Simulation summary

r2SCAN+rVV10 gives a substitutionally disordered alloy of Pb0.933Cu0.067S (Fm-3m, no. 225) (remark: The cell didn't keep the structure that is given, since its atoms moved up to 1.3 Å from their sites, so its values are those of a distorted form) a mixing energy of 28.8 meV per atom, an enthalpic interaction parameter of 0.926 eV per shared site, a total spin moment per atom of 0.00 μB per atom, a ρ_calc of 7.40 g cm⁻³ and an excess volume relative to Vegard's law of 2.1 %. r2SCAN meta-GGA predicts that the (110) surface of NpPt (Cmcm, no. 63) (terminated by Pt over Np) has a change in distance of the outermost Pt atoms from the slab midplane on relaxation of -0.28 Å. r2SCAN meta-GGA predicts that the (010) surface of Ca2InN (Cmcm, no. 63) (terminated by a half-occupied layer of In over Ca) has an electron work function of 3.97 eV. r2SCAN with HSE06 band edges gives an O vacancy (VO) in BBaO5P (P3_221, no. 154) (Wyckoff position 3b (0.96, 0, 1/6)) (remark: further charges may be stable) a zero-phonon transition energy for hole capture by the q = +1 defect of 4.09 eV, a structural relaxation energy after a defect of charge +1 captures a hole of 2.44 eV, an average phonon energy for hole capture in charge state +1 of 91 meV, a lower bound on the HR factor for hole capture at charge +1 of 26.8, a classical barrier for nonradiative hole capture in charge state +1 of 0.28 eV and a PL band maximum ħω_max for radiative capture of a VBM hole in charge state +1 of 1.64 eV. When Si2Ti (Cmcm) is measured, the band gap is 0 eV (C49, metallic, no gap). r2SCAN meta-GGA predicts that C49 Si2Ti has a computed VBM–CBM gap of 0.00 eV. r2SCAN+rVV10 with HSE06 band edges predicts that a Tl vacancy (VTl) in Cl2Re3Se4Tl (P-1, no. 2) (in the growth limit that most favours this defect) (remark: further charges may be stable) has a charge-state -1 formation energy (EF at the VB maximum) of 0.98 eV. HSE06 hybrid DFT predicts that a N–N defect pair (NB–NB) in hexagonal BN (remark: the host may rearrange around N_B–N_B(-1)) has a total magnetization for charge state q = -1 of 1 μB. HSE06 hybrid DFT predicts that a Na vacancy (VNa) in NaP (P2_12_12_1, no. 19) (4a (0.16, 0.33, 0.78)) has a charge-state transition level (0/-) referenced to the VBM of 0.06 eV and a charge-state transition level (0/-) under the CBM of 1.49 eV. r2SCAN+rVV10 gives the (10-10) surface of K6MnS4 (P6_3mc, no. 186) (terminated by K over 2 K, from the bulk band edges) a valence band maximum below the vacuum level of 2.48 eV. r2SCAN+rVV10 with HSE06 band edges predicts that Sn vacancy in Cu2HgSnTe4 (I-42m) (in the growth that favours it most) (remark: further charges may be stable) has a charge-state +2 formation energy (EF at the VB maximum) of 1.84 eV, a charge-state +1 formation energy (EF at the VB maximum) of 2.13 eV, a charge-state 0 formation energy (EF at the VB maximum) of 2.15 eV, a charge-state -1 formation energy (EF at the VB maximum) of 2.70 eV, a charge-state -2 formation energy (EF at the VB maximum) of 2.95 eV and a charge-state -3 formation energy (EF at the VB maximum) of 3.45 eV. r2SCAN with HSE06 band edges predicts that substitutional Mg on the Y site (Mg_Y) in zircon-type O4VY has a charge-state transition level (+/0) referenced to the VBM of 1.01 eV, a charge-state transition level (+/0) under the CBM of 3.48 eV, a charge-state transition level (0/-) referenced to the VBM of 1.03 eV and a charge-state transition level (0/-) under the CBM of 3.46 eV. HSE06 hybrid DFT predicts that a Dy vacancy (VDy) in double perovskite Ba2DyO6Sb (remark: 4f levels left out) has a charge-state transition level (+/0) referenced to the VBM of 1.12 eV, a charge-state transition level (+/0) under the CBM of 4.51 eV, a charge-state transition level (0/3-) referenced to the VBM of 1.26 eV and a charge-state transition level (0/3-) under the CBM of 4.38 eV. r2SCAN+rVV10 gives the (001) surface of Ag2CuSe4Sn (I-4, no. 82) (terminated by a half-occupied layer of AgCu over 2 Se) an averaged surface energy E_surf of 0.59 J m-2 and an average of the principal surface stresses (mean of both faces, tension positive) of 0.0 N/m. r2SCAN+rVV10 predicts that I2PuS2 (C2/m, no. 12) has a dNN(S–S) of 2.04 Å, a minimum Pu–S interatomic distance of 2.75 Å and a minimum Pu–I interatomic distance of 3.09 Å. r2SCAN+rVV10 with HSE06 band edges gives W vacancy in W2MoSe6 (P-6m2) a charge-state transition level (0/-) referenced to the VBM of 0.65 eV, a charge-state transition level (0/-) under the CBM of 0.88 eV, a charge-state transition level (-/2-) referenced to the VBM of 0.95 eV and a charge-state transition level (-/2-) under the CBM of 0.58 eV. r2SCAN+rVV10 with HSE06 band edges predicts that substitutional Br on the Se site (BrSe) in BaSe3 (P-42_1m, no. 113) (4e Wyckoff site, (x, y, z) = (0.19, 0.69, 0.48)) has a number of singly occupied orbitals in the +1 charge state of 0.00, a number of singly occupied orbitals in the 0 charge state of 1 and a number of singly occupied orbitals in the -1 charge state of 0.00.